Computed values

* gaseous ZnCl(OiPr), name: chloro(isopropoxo)zinc: ωB97M-V//ωB97X-D3(BJ) Zn 4s weight in the excess-electron MO of the relaxed anion 57 %, Cl 3p weight in the excess-electron MO of the relaxed anion 11 %, O 2p weight in the excess-electron MO of the relaxed anion 7 %, share of the attached electron's orbital in the relaxed anion not accounted for by the isolated atoms' occupied shells 20 %, excess-electron orbital RMS radius (optimised anion) 2.0 Å
* O adatom on clean RuAl(110), adsorbate density 1.00 nm^-2: r²SCAN+rVV10 shortest O_ads–Ru_surf bond distance 2.01 Å, shortest O_ads–Al_surf bond distance 1.79 Å
* gas-phase reaction WF6 + SiH(OSiH3)3 → WHF5 + SiF(OSiH3)3, second reactant: a molecular model of a hydride; surface modeled: silica: transition-state theory with Eckart tunneling on ωB97M-V//ωB97X-D3(BJ) (remark: not checked against measurements) log10 k at 100 °C (high-pressure limit, k in cm³ molecule⁻¹ s⁻¹) -28.5, log10 k at 200 °C (high-pressure limit, k in cm³ molecule⁻¹ s⁻¹) -25.7, log10 k at 300 °C (high-pressure limit, k in cm³ molecule⁻¹ s⁻¹) -23.8, log10 k at 400 °C (high-pressure limit, k in cm³ molecule⁻¹ s⁻¹) -22.5
* fluorine-terminated (101) surface of α-cristobalite SiO$_2$ with 4.9 F atoms/nm², O atom (bonded to O and Si of the surface) of adsorbed atomic O, 0.61 nm⁻² coverage: r²SCAN ΔSCF on r²SCAN+rVV10 geometries (remark: its lab check passed, but had no case like this; a bond of the surface opens) O 1s CLS in the initial-state approximation, relative to the substrate peak 1.39 eV
* ZnInGaO$_4$ (indium gallium zinc oxide) (R3m), erbium at the gallium position: hybrid DFT (HSE06) (remark: a further charge may be stable) only stable charge state 0.00 e
* the reaction Sc(CH3C(CH2)CH3)Cl2* → ScCl2* + CH3C(CH2)CH3* on Al/Sc-terminated Al3Sc(111): harmonic transition-state theory on optB88-vdW//rev-vdW-DF2 (remark: the same calculation in rev-vdW-DF2 missed its lab check on barriers; only an estimate, as no saddle converged) decadic logarithm of the forward rate coefficient in s⁻¹ at 200 °C 7.3, decadic logarithm of the forward rate coefficient in s⁻¹ at 300 °C 8.3, decadic logarithm of the forward rate coefficient in s⁻¹ at 400 °C 9.0, 300 °C reverse rate constant per site at unit coverages, log10(k/s⁻¹) 11.7
* gas-phase electron-impact dissociative ionization e + Co(CO)$_2$(NO) → Co(CO)(NO)⁺ + CO + 2e: PBE0-D3(BJ)//ωB97X-D3(BJ) (remark: not checked against measurements) thermochemical threshold at 0 K 8.89 eV
* adsorbate-free CoSi$_2$(111) cut to expose an intact Si-Co-Si sandwich layer, surface Si atom (bonded to 4 Co and Si, and to Ti of the adsorbate; 1.5 Å below the adsorbate-free surface's top heavy atom) beside reacted TiCl4 (split into Cl3Ti (on Co and Si) and Cl (on Co and Si)), 0.91 nm⁻² coverage: PBEsol ΔSCF on r²SCAN+rVV10 geometries (remark: its lab check passed, but had no case like this; other products may be lower) E$_B$(Si 2p3/2) (E$_F$ = 0, calibrated to one experimental line) 99.70 eV, E$_B$(Si 2p3/2) − E$_B$(substrate Si 2p3/2) 0.12 eV
* the reaction MoO2I2* → MoO2I* + I* on Mo(321): r²SCAN+rVV10//rev-vdW-DF2 (remark: this method puts whole depositions too far uphill) energy of reaction with all species adsorbed separately -0.22 eV
* non-crystalline In-Zn oxide with In and Zn in a 5:1 molar ratio: DFT (r2SCAN) (remark: a learned potential made the glass) mean atomic charge of In from Bader analysis 1.92 e, mean atomic charge of Zn from Bader analysis 1.30 e, mean atomic charge of O from Bader analysis -1.28 e
* 4H-SiC (P63mc), W on Si's site, on the quasi-cubic site of Si, net spin 1 μB at charge +1 and 2 μB at charge 0: DD-r²SCAN + one-dimensional multiphonon theory with HSE06 coupling (remark: from an extrapolated curve; other routes probably dominate; such values missed their lab check badly, and real capture can be far faster) direct multiphonon hole capture cross-section at 300 K, charge state 0 3.9e-24 cm²
* the gas-phase dissociation AsCl2(NHMe)⁻ → AsCl2⁻ + NHMe: ωB97M-V//ωB97X-D3(BJ) (remark: not checked against measurements; a ground state's spin is unsure) dissociation energy at 0 K 2.42 eV
* isolated Ta adatom on C40-type TaSi$_2$(10$\bar{1}$0) with Si termination, top atoms rearranged into the most stable geometry found in the bulk-terminated surface cell: RPBE (remark: not checked against measurements; its lowest form is Ta on Si's site plus Si adatom; this form of the face wouldn't be stable in equilibrium) E$_f$,eff (300 °C, stoichiometric bulk reference) 1.54 eV
* gaseous ZrH, name: zirconium monohydride: ωB97M-V//ωB97X-D3(BJ) (remark: a ground state's spin is unsure) ΔE for cation relaxation from the neutral equilibrium structure -0.02 eV, negative-ion energy change on relaxing from the neutral's geometry -0.01 eV
* non-crystalline SiOCN with 11 atom % H (represented by Si$_{40}$O$_{40}$N$_{18}$C$_{10}$H$_{14}$), one CO2 molecule, at one cell's bottleneck, in a ring of 8 Si, 1 C, 1 N and 6 O atoms, centred 1.93 Å from the nearest atom of the undisturbed glass, closest contact O to O 2.40 Å: transition-state theory on r²SCAN+rVV10 (remark: not checked against measurements; the glass is a bond-switching model; may hold only below about 10^3 Pa; for the intact gas, which may also react with the glass; uncertain by an order of magnitude or more; a real film may be far more permeable) log_10 of the 25 °C dilute-gas permeability through that cell, expressed in mol s⁻¹ m⁻¹ Pa⁻¹ -45.6
* transition state (TS) of Si(OCH$_3$)$_3$(CH$_2$CH$_2$CH$_3$)(g) + C$_6$H$_5$OH(g) → Si(OCH$_3$)$_2$(OC$_6$H$_5$)(CH$_2$CH$_2$CH$_3$)(g) + CH$_3$OH(g), singlet path; second reactant: a molecular model of a phenolic hydroxyl; surface modeled: an oxidised carbon mask, or a resist: ωB97X-D3(BJ) length of the forming H–O bond 1.05 Å, H–O Mayer bond order (forming bond) 0.70
* amorphous Al2O3 with 7.2 OH per nm², bis(ethylbenzene)molybdenum adsorbed on a full inhibitor layer of bis(dimethylamino)dimethylsilane (bound by SiMe2(NMe2)2 + H* → SiC4H12N* + C2H7N; 1.8 per nm²), less one molecule per cell,, 1.11 nm² cell: HSE06-D3(BJ)//r²SCAN+rVV10 (remark: not checked against measurements; crowded by its periodic images; one patch of a glass that a learned potential made; the slab has a lower form) adsorption energy of the intact molecule, negative when bound -1.43 eV
* gas-phase reaction Ga(OMe)3 → Ga(OMe)2 + OMe: PBE0-D3(BJ) reactant Ga-O distance to the leaving group 1.760 Å, cumulative Wiberg-Mayer bond order of the leaving ligand to the remaining fragment 0.84, relaxed force constant (1/compliance constant) of the scissile bond 395 N/m, q$_{Bader}$(leaving ligand) in the reactant -0.63 e, bond snapping energy (electronic, unrelaxed fragments) 366 kJ/mol
* gas-phase reaction [GaI]2 → 2 GaI: r²SCAN-D4//PBE0-D3(BJ) reaction enthalpy for dissociation at 298 K 68.9 kJ/mol
* MoAl$_5$ (R$\bar{3}$c), molybdenum on the aluminum site, Al site, Wyckoff 18e: LAK + defect scattering theory (remark: not checked against measurements) direction-averaged residual resistivity per atomic percent in the dilute limit 97.3 μΩ cm per at.%
* m-phase HfO$_2$ (P21/c) containing lanthanum at 12.5% and niobium at 12.5% of all cations, stress-free, Hf$_{24}$La$_4$Nb$_4$O$_{64}$ SQS supercell, one configuration: DFT (PBEsol) mean strain-clamped static permittivity, electronic plus ionic 22.0, smallest principal static relative permittivity, strain-clamped 17.5, middle principal static relative permittivity at fixed strain 22.8, greatest principal value of the static relative permittivity tensor at zero strain change 25.8
* Ge–Si oxidation by HO$_2$⁻(aq) in SiGe modeled as the Ge(SiH$_3$)$_2$(OH)-SiH$_3$ cluster, 1 M etchant, +3 explicit H2O, multi-step oxidation: ωB97M-V/C-PCM//B3LYP-D4 (remark: this method missed its lab check; the change with temperature is unreliable; ωB97M-V's barriers for Ge and SiGe are far above those from measured etch rates) per-bond log10 TST rate (rate in s⁻¹) for 1 M etchant at T = 80 °C 6.8
* polar orthorhombic (Pca21) ZrO$_2$ with 12.5% Ge on the cation sites, the dopants clustered on neighbouring sites, Zr$_{28}$Ge$_4$O$_{64}$ supercell, zero stress: r²SCAN+rVV10 (remark: not checked against measurements) ε$_∞$ (mean) 4.96
* zincblende Si$_{0.5}$Ge$_{0.5}$, complex of gallium at the silicon position and a vacant silicon site, atomically ordered alloy, net magnetization 0 μB/cell (q = -1), 1 μB/cell (q = -2): DFT (r2SCAN) (remark: the same atoms are lower as another defect; the spin is unsure; the pair isn't bound at some charges; this method missed its lab check) (-/2-) defect level above the top of the valence band 0.51 eV, (-/2-) defect level below the bottom of the conduction band 0.26 eV
* sinoite (disilicon dinitride oxide), arsenic at the nitrogen position: hybrid DFT (HSE06) (remark: the host's gap may be too narrow) (2+/+) defect level above the top of the valence band 0.49 eV, (2+/+) defect level below the bottom of the conduction band 6.11 eV, (+/0) defect level above the top of the valence band 0.92 eV, (+/0) defect level below the bottom of the conduction band 5.68 eV, (0/2-) defect level above the top of the valence band 5.53 eV, (0/2-) defect level below the bottom of the conduction band 1.07 eV
* gaseous SO2F, name: fluorodioxosulfur: B2GP-PLYP-D3(BJ)//ωB97X-D3(BJ) adiabatic electron affinity (AEA) 3.83 eV
* HfO$_2$ (hafnia) (P4$_2$/nmc), sodium interstitial defect: hybrid DFT (HSE06) (remark: this charge state isn't settled) d$_{NN}$(Na–O) at q = -1 2.12 Å
* a-In–Ga–Zn–O with cation ratio In:Ga:Zn = 4:1:1, O atom (bonded to 2 In, 1 Ga and 1 Zn at 2.05 to 2.17 Å), quenched sample no. 1, free of defects: HSE06 on r²SCAN geometries (remark: such values missed their lab check; a learned potential made the glass) ¹⁷O quadrupole coupling constant (C_Q) -2.30 MHz
* wurtzite ZnO co-doped with Li (4.17% of cation sites) and In (4.17% of cation sites), stress-free, Zn$_{44}$Li$_2$In$_2$O$_{48}$ SQS supercell, one configuration: r²SCAN+rVV10 (remark: not checked against measurements) ε$_⊥$(0) relative to c at fixed strain 8.86, static relative permittivity ε$_r$ along c at constant strain 9.80
* oxygen-deficient Mg-doped rutile TiO$_2$ (1 Ti-site Mg and 1 O vacancy in 8 f.u.), lowest-energy site configuration examined, film of (001) orientation biaxially strained to +2%, P1 space group, axes as in ideal rutile with b ≥ a, single domain at 0 K with the cell held fixed: DFT (PBEsol) (remark: the same calculation in r2SCAN+rVV10 missed its lab check; functionals disagree on whether it's polar; the cell is polar, so this may be a frozen ferroelectric's response; undoped rutile TiO2 comes out much too soft) cross-plane relative permittivity ε$_r$ from the D–E chord between ±1 MV/cm 144, polarisation response to a 1 MV/cm field normal to the film, in the less polarisable sense 10.39 μC/cm2, stored energy density at an out-of-plane field of 1 MV/cm in the stiffer direction 4.60 J/cm³
* defect complex of an oxygen vacancy and an added hydrogen atom near the a-HfO$_2$/a-InGa$_3$Zn$_2$O$_8$ heterointerface, d$_{int}$ = 0.7 Å (in a-InGa$_3$Zn$_2$O$_8$, from interface #2): hybrid DFT (HSE06) (remark: one site in one model; one charge is only metastable; the glass itself may hold the carrier; the passivant doesn't stay bonded at the defect; a nearby site is lower; a lower state of another sort isn't counted; includes a wider rearrangement of the stack; its depth differs with its charge; this method missed its lab check) (+3/+1) charge transition level above the VBM of amorphous InGa$_3$Zn$_2$O$_8$ 2.93 eV
* PCl3 adsorbed on bare W(110), coverage 0.88 per nm², reacted: split into P (on W) and 3 × Cl (on W), 3 P-Cl bonds opened: rev-vdW-DF2 (remark: the same calculation in r2SCAN+rVV10 missed its lab check; other products may be lower) reactive adsorption energy from the gas (negative if exothermic) -8.14 eV